{"formula": "Hf at the Σ5 (310)[001] symmetric tilt grain boundary in fcc Cu", "case": "substituting on the most compressed Cu site, one solute atom per 0.81 nm²", "xc": "r²SCAN", "remark": "this method missed its lab check", "E_seg relative to a substitutional site in bulk Cu (negative if bound) [eV]": 0.26}